Computed values

amorphous SiO2 with 2.1 OSiMe3 and 2.1 OH per nm², Cl atom (bonded to Si of the surface) of reacted BCl3 (split into CH3BCl2 (with CH3 from the slab, with no bond to the surface) and Cl (on Si)), coverage 0.69 per nm² / HSE06 ΔSCF on r²SCAN+rVV10 geometries (remark: not checked against measurements; one small patch, and a learned potential made the glass; the surface is metastable, as it has a lower form; other products may be lower) / core-level Cl 2p3/2 binding-energy shift (relative to Cl bonded to B in gaseous BCl3): -2.34 eV